Within r2SCAN+rVV10, CF3I adsorbed on α-cristobalite SiO2(101) with 4.9 single silanols per nm² (coverage 0.61 per nm², intact) is found to have an E_def(surface) of 0.03 eV, a distortion energy of the adsorbate, E_dist,ads of 0.00 eV, an interaction energy between the deformed adsorbate and the deformed surface of -0.43 eV, a non-local van der Waals contribution to the adsorption energy of -0.24 eV, a change in zero-point energy upon adsorption of 0.01 eV and a highest-frequency harmonic mode of the adsorbate of 1165 cm^-1.